{"formula": "gaseous Al(CH3)ClF", "case": "10 Pa in N2 carrier gas at 100 Pa", "xc": "unimolecular rate theory on r²SCAN-D4//PBE0-D3(BJ)", "remark": "the same calculation in ωB97M-V missed its lab check on main-group rates", "log10 of an upper bound on the total one-step unimolecular decomposition rate in s⁻¹ (100 °C)": -28.0, "log10 of an upper bound on the total one-step unimolecular decomposition rate in s⁻¹ (200 °C)": -18.5, "log10 of an upper bound on the total one-step unimolecular decomposition rate in s⁻¹ (300 °C)": -12.5, "log10 of an upper bound on the total one-step unimolecular decomposition rate in s⁻¹ (400 °C)": -8.4, "temperature at which an upper bound on the total one-step unimolecular decomposition rate reaches 0.01 s⁻¹ [°C]": 680}
{"formula": "wurtzite AlN", "sg": "P63mc", "case": "O on N's site next to a vacancy of Al, charge +1, spin 3/2, about Cs symmetry, nucleus: N with 3 Al at 1.88 to 1.90 Å, with the most spin, mean of 3 alike", "xc": "r²SCAN on HSE06 geometries", "remark": "a state with opposed spins is lower; the ground state is unsure", "quadrupole coupling eQVzz/h of ¹⁴N [MHz]": 5.59, "net spin on the atom (in its Voronoi cell) [electrons]": 0.832}
{"formula": "gaseous Al(OMe)3", "case": "name: trimethoxoaluminium", "xc": "PBE0-D3(BJ)//ωB97X-D3(BJ)", "remark": "not checked against measurements", "vertical ionization energy [eV]": 9.75, "adiabatic ionization energy (the cation is rearranged) [eV]": 8.92}
{"formula": "interstitial W in amorphous Ru72B28", "case": "relaxation started from the biggest holes in the network, averaged over sites", "xc": "PBEsol on r²SCAN geometries", "remark": "the same calculation in r2SCAN missed its lab check; a learned potential made the glass; single hops understate the barrier to diffusion", "barrier of the easiest single hop [eV]": 1.97}
{"formula": "amorphous InGaZnO4 generated with a cooling rate of 3 K/ps", "case": "O atom (neighbours Ga at 1.88 Å (which has 4 O), In at 2.13 Å (6 O), In at 2.15 Å (5 O); 2.44 Å from the defect) at an O vacancy holding one H (charge +1; as H on metal; the missing O was bonded to 3 In and 1 Zn; nearest metals In at 2.1 Å, In at 2.1 Å, In at 2.5 Å, Zn at 2.7 Å and Ga at 3.1 Å)", "xc": "r²SCAN", "remark": "not checked against measurements; a learned potential made the glass; without the cell's charged background, about 0.2 eV higher per unit of positive charge; with the core hole its sign may differ", "initial-state O 1s binding-energy shift (relative to its element's mean in the defect-free film) [eV]": 0.02, "initial-state O 1s binding-energy shift (relative to the same atom without the defect) [eV]": 0.48}
{"formula": "a 5-atom Mn cluster on monolayer WS2", "case": "lowest flat-lying form", "xc": "r²SCAN+rVV10", "remark": "the flat form isn't level", "shortest Mn-Mn distance within the cluster [Å]": 2.62, "shortest distance to a surface S atom [Å]": 2.33, "net Bader charge on the cluster [e]": 1.85, "net Hirshfeld spin moment on the cluster [μB]": 5.9, "adhesion energy against the free cluster frozen in this shape (positive if bound) [eV]": 3.10}
{"formula": "displacement of 2 H2O from aqueous [La(H2O)9]³⁺ by one C4H4O6²⁻ ion to form [La(C4H4O6)(H2O)7]⁺", "case": "ligand, in any protonation state: L-tartrate", "xc": "r²SCAN-D4/SMD//B3LYP-D4 with no outer waters", "remark": "the same calculation in ωB97M-V/SMD missed its lab check; the method's mean absolute error on like measurements is 8.8 log units", "log10 of the binding constant at 25 °C": 8.7}
{"formula": "substitutional defect Ga_In in an unsupported InSe sheet one monolayer thick", "xc": "rev-vdW-DF2", "remark": "a lower bound, as the guest's own compounds aren't counted; not checked against measurements", "formation energy when neutral (In-rich, with Ga from solid Ga) [eV]": -0.09, "formation energy when neutral (Se-rich, with Ga from solid Ga) [eV]": -0.98}
{"formula": "gas-phase reaction HfI4 + Si(OH)(OSiH3)3 → Hf(OSi(OSiH3)3)I3 + HI", "case": "second reactant: a molecular model of a lone silanol; surface modeled: silica", "xc": "PBE0-D3(BJ)//ωB97X-D3(BJ)", "remark": "not checked against measurements; another of the model's groups binds in the highest saddle, which may lie too low", "activation enthalpy at 298 K (from separated reactants, singlet path) [kJ/mol]": -20.7}
{"formula": "Ru2Al3", "sg": "I4/mmm", "case": "V_Ru–F complex, F uptake from HF with H2 evolution, at a site bordered by 5 Al, counting the cost of creating the vacancy by moving one Ru to its elemental phase", "xc": "r²SCAN+rVV10 on rescaled r²SCAN geometries", "remark": "not checked against measurements", "solution energy (without zero-point energy) [eV]": 2.01, "solution energy (with zero-point energy from r2SCAN) [eV]": 1.94}
{"formula": "a-SiO2 (4.1 OH/nm²)", "case": "reaction O-H* + Si2Cl6 → O-Si(SiCl3)Cl2* + HCl at a full inhibitor layer of (dimethylamino)trimethylsilane (bound by SiMe3(NMe2) + H* → SiC3H9* + C2H7N; 2.8 per nm²), less one molecule per cell,, 1.45 nm² supercell", "xc": "r²SCAN+rVV10", "remark": "not checked against measurements; one patch of a glass that a learned potential made; the slab has a lower form", "transition-state energy (relative to the separated reactants) [eV]": 0.71, "activation barrier (from the adsorbed state) [eV]": 1.28, "shift of the transition-state energy by the inhibitor (inhibited less uninhibited surface, each at its best site) [eV]": 0.69, "reaction energy (from the separated reactants to the adsorbed products) [eV]": -0.21, "reaction energy (from the separated reactants to the separated products) [eV]": 0.11}
{"formula": "surface decomposition of CH3CN* to CH2CN* + H* on the Si termination of CoSi2(111)", "xc": "optB88-vdW//rev-vdW-DF2", "remark": "the same calculation in rev-vdW-DF2 missed its lab check", "activation barrier from the adsorbed reactant [eV]": 1.47, "energy of the transition state relative to the gas-phase reactant [eV]": 0.29}
{"formula": "breakdown of CCHCHCC already adsorbed on ruthenium (10-15) into CHCC* and CHC*", "xc": "rev-vdW-DF2", "remark": "not checked against measurements", "reaction energy (each species adsorbed separately) [eV]": 0.00}
{"formula": "A-La2O3", "case": "Zr at the La position (ZrLa), net spin moment: 0 μB for charge +1, 1 μB for charge 0, metastable defect configuration for charge +1", "xc": "HSE", "remark": "such values missed their lab check", "relaxation energy (charge +1, from the geometry of charge 0) [eV]": 1.12, "Huang Rhys factor (charge +1, from the geometry of charge 0)": 33, "effective phonon energy (charge +1, along the +1/0 configuration coordinate) [meV]": 29, "effective phonon energy (charge 0, along the +1/0 configuration coordinate) [meV]": 27}
{"formula": "amorphous In-Ga-Zn oxide (In:Ga:Zn = 2:3:1)", "case": "Zn atom (bonded to 4 O; 3.48 Å from the defect) at an O vacancy (charge 0; the missing O was bonded to 1 In and 2 Ga; nearest metals In at 1.4 Å, Ga at 2.0 Å, Ga at 2.5 Å, Zn at 3.5 Å and Ga at 3.5 Å)", "xc": "r²SCAN", "remark": "not checked against measurements; a learned potential made the glass; with the core hole its sign may differ", "initial-state Zn 1s binding-energy shift (relative to its element's mean in the defect-free film) [eV]": -0.21, "initial-state Zn 1s binding-energy shift (relative to the same atom without the defect) [eV]": 0.09}
{"formula": "interstitial oxygen in amorphous indium zinc oxide (In:Zn = 1:5)", "case": "at a site where it rests at charge 0 as a peroxide ion, with O bonded to In at 2.13 Å, In at 2.44 Å, and O bonded to Zn at 1.97 Å, Zn at 2.07 Å, In at 2.22 Å", "xc": "r²SCAN", "remark": "a learned potential made the glass; not checked against measurements, and a related check on crystals missed; the RPA puts such levels lower in energy; one site in one model", "transition level below conduction band (0/-2) [eV]": 0.81}
{"formula": "lone chromium adatom on suspended monolayer 1H-WS2 with one W vacancy and its entire first S coordination shell of six atoms also vacant", "xc": "r²SCAN+rVV10", "remark": "this method missed its lab check; the empty opening is metastable", "binding energy (at its deepest site, against the free atom, positive if bound) [eV]": 5.55, "energy relative to bulk Cr (at its deepest site) [eV]": -1.80, "energy relative to an adatom on the pristine sheet (at its deepest site) [eV]": -4.51}
{"formula": "pair of neutral Si and Nb atoms in vacuum", "case": "lowest electronic state located, positive if the negative end points away from Nb", "xc": "scalar-relativistic r²SCAN", "dipole moment (1.8 Å apart) [D]": 1.59, "dipole moment (2 Å apart) [D]": 2.30}
{"formula": "amorphous In-Ga-Zn oxide (In:Ga:Zn = 2:1:2)", "case": "Zn atom (bonded to 4 O at 1.90 to 2.08 Å) (the lower in coupling of 2 such), defect-free, quenched sample 4", "xc": "r²SCAN with semicore states", "remark": "such values missed their lab check; a learned potential made the glass; the sign means little, as η is near 1", "quadrupole coupling C_Q of ⁶⁷Zn [MHz]": 25.4}
{"formula": "bare Pt(111)", "case": "reaction SiMe3(NMe2) → SiMe3* + NMe2* (SiMe3(NMe2) = (dimethylamino)trimethylsilane), 1.07 nm² cell", "xc": "rev-vdW-DF2//r²SCAN+rVV10", "remark": "not checked against measurements; its electronic state is in doubt", "reaction energy (from the separated reactants to the adsorbed products, with the surface annealed) [eV]": -1.42}
{"formula": "tetragonal HfO2", "case": "H at the O position (HO)", "xc": "HSE", "remark": "the carriers may be the host's own; a further charge may be stable; this method missed its lab check", "highest stable charge [e]": 3, "lowest stable charge [e]": 1}
{"formula": "LaNi9Si2", "sg": "I41/amd", "case": "r2SCAN structure", "xc": "r²SCAN+SOC + Boltzmann transport with a constant mean free path", "remark": "not checked against measurements", "transverse orbital magnetoresistance Δρ/ρ (averaged over three axes, with field times mean free path at 100 T nm) [%]": 2.9, "transverse orbital magnetoresistance Δρ/ρ (averaged over three axes, with field times mean free path at 1000 T nm) [%]": 63, "longitudinal orbital magnetoresistance Δρ/ρ (averaged over three axes, with field times mean free path at 100 T nm) [%]": 1.1, "longitudinal orbital magnetoresistance Δρ/ρ (averaged over three axes, with field times mean free path at 1000 T nm) [%]": 17}
{"formula": "gaseous NHSiMe3", "case": "name: trimethylsilylaminyl radical", "xc": "B2GP-PLYP-D3(BJ)//ωB97X-D3(BJ)", "adiabatic electron affinity [eV]": 1.78}
{"formula": "amorphous Si3N4 surface with 4.3 NH2 nm⁻² and 4.3 NH nm⁻²", "case": "MoCl5 adsorbed on a full inhibitor layer of CF3COOH (bound by CF3COOH + NH2* → C2O2F3* + NH3; 3.4 per nm²), 1.16 nm² supercell", "xc": "rev-vdW-DF2//r²SCAN+rVV10", "remark": "not checked against measurements; one patch of a glass that a learned potential made; the slab has a lower form", "molecular adsorption energy (negative if bound) [eV]": -0.50}